Q: What does DFT (PBEsol) give for Hf₃Cu₄Si₂ (P-62m)?
A: The heat of formation is -0.54 eV atom⁻¹.